Formula & Symmetry & Theory & Remark & Net moment [μB/atom] \\
\hline
CaPbP2Se6 & Pc & r²SCAN+rVV10 & - & 0.00 \\
Cs2ThF6 & C2/m & DFT-HSE06 & - & 0.00 \\
Be2Ga2O5 & C2/c & DFT-r2SCAN & - & 0.00 \\
CeCu2Al7 & Amm2 & DFT-PBE & - & 0.00 \\
Rh2Ge & Pnma & DFT-PBE & - & 0.00 \\
FeNbCl6 & C2 & r²SCAN+U & the magnetic order is undecided & 0.00 \\
BaMn2(PO4)2 & R-3 & r²SCAN+U & - & 0.00 \\
La2YScO6 & P21/c & DFT-PBE & - & 0.00 \\
NaSrN & P42/mmc & DFT-r2SCAN & - & 0.00 \\
Cs2ReSe4 & Pnma & r²SCAN+rVV10 & - & 0.14 \\
Na3NiF6 (sodium hexafluoronickelate(III)) & P21/m & r²SCAN+U & - & 0.00 \\
Nb3SiTe6 & Pc & r²SCAN+rVV10 & the magnetic order is undecided & 0.03 \\
EuBi3O4Cl4 & Pmm2 & r²SCAN+rVV10 & the magnetic order is undecided & 0.50 \\
K2NaMnP2 & Ibam & DFT-PBE & - & 0.00 \\
AsOCl3 & P21/m & r²SCAN+D4 & - & 0.00 \\
Rb5Co2S6 & C2/m & DFT-r2SCAN & - & 0.00 \\
Zn3As2 (zinc arsenide) & P42/nmc & DFT-HSE06 & - & 0.00 \\
Li2TiF6 & P42/mnm & DFT-r2SCAN & - & 0.00 \\
BaCuGe & P63/mmc & DFT-r2SCAN & - & 0.00 \\
SrGaO(BO3) & R3 & DFT-HSE06 & - & 0.00 \\
CsTlOF2 & C2/m & DFT-HSE06 & - & 0.00 \\
BaHPO4·H2O & P21 & r²SCAN+rVV10 & - & 0.00 \\
1T-TiTe2 & P-3m1 & DFT-PBE & - & 0.00 \\
Zn2(BO3)Br & R-3c & DFT-r2SCAN & - & 0.00 \\